At the PBEsol level, the band of the O-H stretch of weakly hydrogen-bonded OH bonded to Si (the lower in wavenumber of 2 such; one mode per cell) at the reacting site before the step Zr-O-H* + HfCl4 → Zr-O-HfCl3* + HCl (earlier: ZrCl4 binds at O-H and loses Cl as HCl, then H2O replaces the grafted group's Cl with OH, releasing HCl (three times)) on α-cristobalite SiO₂(101) surface with 4.9 single silanol groups per nm² (1.6 nm² surface cell) shows a d_avg of the bonds involved in the stretching mode of 0.985 Å.